Task: estimate the HSE06 result for Ir2W3Zr3 (space group Pmm2, no. 25).
Answer: volume 17.2 Å³/atom

Task: estimate the PBEsol result for Ir2O8RuW (space group Cmm2, no. 35) (+3% [100] uniaxial strain).
Answer: density of states within about 0.4 eV of the Fermi level 0.495 states/eV per atom

Q: What does PBEsol give for C6Si2TiW3 (space group P3m1, no. 156)?
A: The volume is 11.9 Å³/atom.

Q: What does HISS+SOC give for C2CsPtRb (space group P3m1, no. 156) (remark: without LO-TO splitting)?
A: The top optical phonon is 1952 cm-1.

Task: estimate the MACE-MPA-0 (machine-learned potential) result for Pt5Si2 (space group C2/c, no. 15).
Answer: energy of formation -0.55 eV/atom

Q: What does HSE06 give for pyrite-type N2Si?
A: The mean electron mass is 0.60 m_e.

Q: What does HSE06 give for CdPb4S2Te3 (space group Cm, no. 8)?
A: The theoretical band gap is 0.92 eV.

Q: What does LDA give for C3H5ClN2O (space group P2_1/c, no. 14) (remark: doubtful: it includes the strain energy of another functional's geometry)?
A: The energy of formation is -0.39 eV/atom.

Task: estimate the HSE06 result for Co3PdPt (space group Imm2, no. 44) (constrained to the FeCo3Pd lattice).
Answer: net moment 1.36 μB/atom

Task: estimate the HSE06 result for baddeleyite (zirconia) (+4.5% [010]/[100] shear strain) (remark: doubtful).
Answer: hole mass (harmonic mean over directions) 2.490 m_e

Q: What does PBEsol give for Cs2Te3 (space group Cmc2_1, no. 36) (+2% [100] uniaxial strain)?
A: The volume is 42.9 Å³/atom.

Task: estimate the PBEsol+DMFT result for CoRuSc4 (space group P4/mmm, no. 123) (+1% isotropic strain within the (001) plane).
Answer: largest lasting moment of a d shell in the paramagnet 0.461 μB, largest instantaneous moment of a d shell 1.458 μB and mass enhancement of the quasiparticles 1.367

Q: What does HSE06+D3(BJ) give for CH2ClI (space group Pna2_1, no. 33) (under 2 GPa)?
A: The theoretical band gap is 4.20 eV.

Task: estimate the PBEsol result for Au4ScSn (space group F-43m, no. 216).
Answer: energy of formation -0.29 eV/atom

Task: estimate the HSE06 result for Ca2LaAgS4 (space group P2/m) (remark: doubtful: it includes the strain energy of another functional's geometry).
Answer: energy of formation -1.87 eV/atom

Task: estimate the r2SCAN result for Be4Cd2S3Se3 (space group P1, no. 1).
Answer: energy of formation -0.92 eV/atom